DFT results

- disilicon dinitride oxide, recoiling N atom, sinoite lattice with c < b < a, 3-fold Si-coordinated site, cell size 200 atoms, temperature 0 K, [-0.36 -1 0.1] knock-on, 69° off the vector to a bonded neighbour, O atom 4.1 Å ahead with a lateral offset of 0.2 Å, one simulation with 17.2 eV transferred to the struck atom: r2SCAN molecular dynamics number of surviving N vacancies 1, number of surviving O vacancies 0.00, number of surviving Si vacancies 0.00, final count of defect atoms (interstitials + shifted atoms + antisites) 2, number of replacement atoms (excluding antisites) 0.00, final PKA displacement 4.0 Å